Simulation summary

[DFT (r2SCAN)] Mn diffusion along the Σ5 twist grain boundary on the (001) plane of fcc Cu (remark: this method missed its lab check): vacancy-mediated migration barrier of substitutional Mn on Cu sites along [310], as an Mn–vacancy pair = 0.40 eV
[RPBE+D4] Mn diffusion along the coincidence interface of Cu(111) with two sheets of 2H-MoS2, matched at 19:12 surface cells, rotated by 6.6°, MoS2 strained by -0.2% and -0.2% (remark: the same calculation in r2SCAN missed its lab check; an idealized interface): vacancy-mediated migration barrier of substitutional Mn on Cu sites along [-101], as an Mn–vacancy pair = 0.90 eV, vacancy-mediated migration barrier of substitutional Mn on Cu sites along [1-21], as an Mn–vacancy pair = 0.90 eV, Mn interstitial/interstitialcy migration energy, [-101] direction = 1.26 eV, Mn interstitial/interstitialcy migration energy, [1-21] direction = 1.26 eV